| compound | symmetry | functional | remark | energy of mixing from CaV2O6 and CaTa2O6 in the C2/m structure [meV/atom] |
|---|---|---|---|---|
| CaTaVO$_6$ | Cm | DFT (LDA) | doubtful: it includes the strain energy of another functional's geometry | 7.721 |